DFT (PBEsol) gives Rb4Au7Sn2 in R-3m (at the r2SCAN equilibrium geometry) a Sharvin conductance per unit area through the (0001) plane of 0.201 ×10¹⁵ S/m², a Sharvin conductance per unit area through the (10-10) plane of 0.153 ×10¹⁵ S/m², a Sharvin conductance per unit area through the (11-20) plane of 0.151 ×10¹⁵ S/m² and a Sharvin conductance per unit area through the (10-11) plane of 0.156 ×10¹⁵ S/m².

TASK predicts that L12 ScIr3 in Pm-3m (remark: not checked against measurements) has a Sharvin conductance per unit area through the (001) plane of 1.17 ×10¹⁵ S/m², a Sharvin conductance per unit area through the (110) plane of 1.16 ×10¹⁵ S/m², a Sharvin conductance per unit area through the (111) plane of 1.15 ×10¹⁵ S/m² and an average Sharvin conductance per unit area over all plane orientations of 1.17 ×10¹⁵ S/m².

DFT (PBEsol) gives B19 MoRh in Pmma (r2SCAN structure, axes b < a < c) (remark: the lattice has imaginary phonons at 295 K in one or more functionals) a Sharvin conductance per unit area through the (001) plane of 0.943 ×10¹⁵ S/m², a Sharvin conductance per unit area through the (100) plane of 1.08 ×10¹⁵ S/m², a Sharvin conductance per unit area through the (010) plane of 1.26 ×10¹⁵ S/m², a Sharvin conductance per unit area through the (110) plane of 1.29 ×10¹⁵ S/m², a Sharvin conductance per unit area through the (101) plane of 1.10 ×10¹⁵ S/m² and a Sharvin conductance per unit area through the (011) plane of 1.22 ×10¹⁵ S/m².

DFT (r2SCAN) gives φ-AgIn2 in I4/mcm (r2SCAN structure) a Sharvin conductance per unit area through the (001) plane of 0.805 ×10¹⁵ S/m², a Sharvin conductance per unit area through the (100) plane of 0.799 ×10¹⁵ S/m², a Sharvin conductance per unit area through the (110) plane of 0.737 ×10¹⁵ S/m², a Sharvin conductance per unit area through the (101) plane of 0.770 ×10¹⁵ S/m² and a Sharvin conductance per unit area through the (111) plane of 0.787 ×10¹⁵ S/m².